{"formula": "In₃GaAs₄", "sg": "Amm2", "case": "Al substitutional on Ga (Al_Ga), on 1 of 4 sublattice sites", "xc": "DFT (PBEsol)", "energy of substitution [eV]": -0.27}
{"formula": "HfW₃Mo₄N₈", "sg": "Pm", "case": "C substitutional on N (C_N) (site 5 of 8), 12.5% C substitution", "xc": "DFT (r2SCAN)", "N(E) within ~0.4 eV of E_F [states/eV per atom]": 0.355}
{"formula": "Ti2Cu2Al11Ga", "sg": "P1", "case": "far pair", "xc": "hybrid DFT (HSE06)", "N(E) within ~0.4 eV of E_F [states/eV per atom]": 0.244}
{"formula": "Zr3NbPd2", "sg": "P4/mmm", "case": "(110) surface, 9.5 Å film", "xc": "DFT (PBEsol)", "specific surface energy [J/m^2]": 1.80}
{"formula": "(110) MgVO₃ surface", "sg": "Cmcm", "case": "14.0 Å thin film", "xc": "DFT (PBEsol)", "E_vac − E_CBM [eV]": 3.45}
{"formula": "LuWO4Cl", "sg": "P-1", "case": "neutral Lu vacancy, 42-atom cell, from the pure elements", "xc": "DFT (PBEsol)", "E_f [eV]": 12.64}
{"formula": "NpAl₃", "sg": "Pm3̄m", "case": "La substitutional on Np (La_Np), on 1 of 8 sublattice sites", "xc": "DFT-LDA", "remark": "doubtful: the moment doesn't fit the electron count, so bands are partly filled on this k-mesh", "total spin magnetic moment of the cell [μ_B]": 5.04, "maximum local spin moment [μ_B]": 3.478}
{"formula": "Ni₂PtF₈", "case": "(001) thin film, ~8 Å thick, indexed on the ordered crystal's axes, outermost F replaced by H", "xc": "DFT (r2SCAN)", "VBM depth below vacuum [eV]": 6.49}
{"formula": "Hf₃Ti₅Ru₂", "sg": "P1", "xc": "DFT (r2SCAN)", "ΔH_f [eV per atom]": -0.31}
{"formula": "CdSnGeO₅", "sg": "C2/c", "case": "neutral O vacancy (V_O) (site 1 of 3), 32-site supercell, all Δμ = 0 relative to the elemental phases", "xc": "r²SCAN+rVV10", "E_f [eV]": 4.03}
{"formula": "SrY₄Se₅", "sg": "R3̄m", "xc": "DFT-LDA", "remark": "doubtful: it includes the strain energy of another functional's geometry", "ΔH_f [eV per atom]": -1.93}
{"formula": "IrPd₃Al₄", "sg": "R3", "xc": "hybrid DFT (HSE06)", "N(E) within ~0.4 eV of E_F [states/eV per atom]": 0.322}